Computed values

compound  space group  case  functional  remark  result
Cl₆CsV(110) slab  F4̄3m  film 17.7 angstroms in thickness  PBEsol  -  E_surf 0.04 J m-2
AlAs₂Ga₅Sb₄  Pm  Sn_{Al}, 1 out of 4  mBEEF  doubtful: it includes the strain energy of another functional's geometry  ΔE_sub 1.10 eV
CoCuNi(100) slab  P4/nmm  film 6.2 angstroms in thickness  PET-OMat-S (machine-learned potential)  -  E_surf 2.21 J m-2
AlBiO₆Sr₂  I4/m  -  r²SCAN  -  computed smallest direct gap 1.397 eV
Sc3TaCo4  P4/mmm  neutral Ta-on-Co antisite (8-fold site), 32-atom cell, from the pure elements  r²SCAN  -  E_form 2.97 eV
stannite Cu2CdSiTe4  I-42m  (100) surface, 15.2 Å film  HSE06  -  IP 5.76 eV
Ca₃InN₃  P6₃/m  Hᵢ⁰, 28-atom simulation cell  PBEsol  -  total magnetic moment per cell 0.933 Bohr magnetons; largest on-site spin moment 0.044 Bohr magnetons
AgBi₂ClS₃(010) slab  P2₁/m  film 7.9 angstroms in thickness  HSE06@PBE  -  CBM depth below vacuum 4.03 eV
MoSi₂V₂  P4/mbm  -  PBEsol+DMFT  -  largest screened d-shell local moment in the paramagnetic phase 0.236 Bohr magnetons; largest unscreened (instantaneous) d-shell local moment 1.838 Bohr magnetons; quasiparticle mass enhancement factor m*/m_b 1.255
Ba₂F₆Mg  -  (100) film, ca. 8 Å thick, in the ordered crystal's own setting, outermost F sites occupied by Br  HISS  -  IP 7.81 eV
As₂In₃P  I4̄m2  -  PBEsol  without LO-TO splitting  highest-frequency Γ mode without LO–TO splitting 300 cm^-1
rock-salt YSe  Fm-3m  (001) surface, 8.5 Å film  PET-OMAD-S (machine-learned potential)  -  E_surf 0.49 J m-2